{"compound": "AuMgSrSiGe", "space_group": "C222_1", "method": "PET-OMat-S (machine-learned potential)", "average volume per atom [A^3/atom]": 21}
{"compound": "ordered LaYP0.5Sb0.5Bi", "space_group": "P2/m", "method": "PET-MAD-S 1.6 (machine-learned potential)", "average volume per atom [A^3/atom]": 32}
{"compound": "B2AsSb", "space_group": "R3m", "system": "+0.8% biaxial strain in the (0001) plane", "method": "WC", "average volume per atom [A^3/atom]": 16}
{"compound": "ordered HgS0.25Se0.5Te0.25", "space_group": "Pmm2", "method": "PET-OMAD-S (machine-learned potential)", "average volume per atom [A^3/atom]": 29}